DFT results

With rev-vdW-DF2, we obtain for the reaction SiCl2F2* → SiCl2F* + F* on Co/Si-terminated CoSi2(110) (remark: DFT didn't follow the whole path) a transition-state Si–F bond length for the bond being broken of 1.78 Å, a magnitude of the TS imaginary frequency with the slab atoms held fixed of 57 1/cm, a net atomic Bader charges summed over the adsorbate in the transition state of -0.67 e and a ZPE(TS) − ZPE(reactant state) of -0.05 eV.